First-principles data

DFT-PBE run on MnSTe(100) slab in Pca21, 5.9 Å film finished: largest local magnetic moment (spin contribution) = 3.753 Bohr magnetons
HSE06@PBE run on Cd2HgS2Se in P3m1 finished: computed bandgap = 0.96 eV
DFT-PBE run on cubic BaO3Sn in Pm-3m, Nb_Sn center, 1 in 8 (remark: doubtful: it includes the strain energy of another functional's geometry) finished: ΔE_sub = -4.93 eV
DFT-r2SCAN run on Heusler TiRu2Al in Fm-3m, Zn substituting for Al, 1 in 8 finished: ΔE_sub = 1.87 eV
DFT-r2SCAN run on C2SiW in P3m1 finished: ΔH_f = 0.17 eV/atom
DFT-PBEsol run on HfZrN2 in P3m1 finished: density of states within about 0.4 eV of the Fermi energy = 0.325 states/eV per atom
PET-OMAD-S (machine-learned potential) run on Cd2AsP3 in C2, Ag substituting for Cd, 1 in 8 finished: ΔE_sub = 0.36 eV
MACE-MPA-0+D3(BJ) (machine-learned potential) run on AlAs4Ga3In2Sb2 in Cm finished: ΔH_f = -0.20 eV/atom
GFN1-xTB (tight binding) run on CGe6Si in P3m1, B_Ge center (site 3 of 6), 1 in 24 finished: density of states within about 0.4 eV of the Fermi energy = 0.151 states/eV per atom
DFT-PBE run on AsMn2PS6, neutral V_Mn center in a sheet, 30-atom cell (remark: doubtful) finished: WF = 5.17 eV
r2SCAN+SOC run on antifluorite Li2Se in Fm-3m, (111) surface, 17.4 Å film finished: ionization potential = 4.63 eV
DFT (LDA) run on Li2TaNbO6 (lithium tantalum niobium oxide) in C2 finished: electron effective mass m* = 1.31 mₑ
DFT-PBE run on BiSbTe3, neutral Te_Bi center in a sheet, 35-atom cell (remark: doubtful) finished: total spin moment m_s of the cell = 0.494 Bohr magnetons, largest local magnetic moment (spin contribution) = 0.078 Bohr magnetons
r2SCAN+D3(BJ) run on In2SSe in Pm, two-dimensional (2D) nanosheet, 1 layer finished: cleavage energy = 0.25 J/m^2
DFT (LDA) run on HfS3SeZr in P3m1 finished: computed width of the largest electronic gap close to E_F = 0.297 eV, computed occupied-unoccupied gap = 0.297 eV
PBE0 run on nevskite (BiSe) finished: computed width of the largest electronic gap close to E_F = 0.698 eV, computed occupied-unoccupied gap = 0.698 eV